cubic aluminium arsenate in F$\bar{4}$3m | PET-OMat-S (machine-learned potential) | VRH shear modulus G 31.37 GPa | E$_{Hill}$ 85.57 GPa | elastic tensor component C$_{11}$ 126.6 GPa | elastic tensor component C$_{12}$ 94.01 GPa | elastic tensor component C$_{44}$ 48.53 GPa | isotropic Poisson ratio (VRH) 0.364
tetragonal AgGa$_2$Ge in P4/mmm | PET-OMAD-S (machine-learned potential) | VRH shear modulus G 4.53 GPa | E$_{Hill}$ 13.31 GPa | elastic tensor component C$_{11}$ 74.11 GPa | elastic tensor component C$_{12}$ 69.71 GPa | elastic tensor component C$_{13}$ 63.81 GPa | elastic tensor component C$_{33}$ 79.54 GPa